Crystal & Case & Functional & Remark & IIR per cell (E ⊥ surface) [km/mol] \\
\hline
(101)-oriented alpha-cristobalite SiO₂ with 4.9 Q3 Si-OH surface sites per nm² & band of the O-H stretch of hydrogen-bonded OH bonded to Hf and Si (one mode per cell) at the reacting site before the step O-HfCl3* + tBuOH → O-HfCl2(OtBu)* + HCl (earlier: HfCl4 binds at O-H and loses Cl as HCl), A_cell = 1.6 nm² & GGA-PBEsol & not checked against measurements & 4.1 \\
(001) face of silicon (2×1 structure, rest of the surface covered with H) & band of the Si-Cl stretch of Cl bonded to Si (one mode per cell) at the reacting site before the step Cl* + H* → HCl(g) (with both atoms from the first of two neighbouring top atoms that aren't dimerised (SiH-Cl and SiH-H); each site atom also has an outer H), A_cell = 2.4 nm² & GGA-PBEsol & not checked against measurements & 22 \\